{"formula": "C1 N2 Nb1 Ta2", "sg": "Amm2, #38", "case": "(010)-oriented surface, 9.2 Å film", "xc": "PBE", "density of states within about 0.2 eV of the Fermi level [states/eV per atom]": 0.489}
{"formula": "C2 Nb1 Ta1", "sg": "R-3m, #166", "case": "(11-20)-oriented surface, 7.9 Å film", "xc": "WC", "density of states within about 0.2 eV of the Fermi level [states/eV per atom]": 0.469}
{"formula": "Hf1 N3 Zr2", "sg": "Immm, #71", "case": "(010)-oriented surface, 4.5 Å film", "xc": "r2SCAN", "remark": "doubtful", "density of states within about 0.2 eV of the Fermi level [states/eV per atom]": 0.444}
{"formula": "Mo1 Si4 W1", "sg": "Cmme, #67", "case": "(110)-oriented surface, 3.9 Å film", "xc": "r2SCAN", "density of states within about 0.2 eV of the Fermi level [states/eV per atom]": 0.605}
{"formula": "indium (In)", "sg": "P6_3/mmc, #194", "xc": "PBEsol+D3(BJ)", "density of states within about 0.2 eV of the Fermi level [states/eV per atom]": 0.433}
{"formula": "B2 Nb1 Ta1", "sg": "Amm2, #38", "case": "(010)-oriented surface, 6.5 Å film", "xc": "LDA", "density of states within about 0.2 eV of the Fermi level [states/eV per atom]": 0.669}
{"formula": "platinum dibismuthide (PtBi2)", "sg": "I4/mmm, #139", "case": "(100)-oriented surface, 5.1 Å film", "xc": "PBE", "density of states within about 0.2 eV of the Fermi level [states/eV per atom]": 0.513}
{"formula": "Mo3 W1", "sg": "Cmmm, #65", "case": "(010)-oriented surface, 8.9 Å film", "xc": "PBEsol", "remark": "doubtful", "density of states within about 0.2 eV of the Fermi level [states/eV per atom]": 0.989}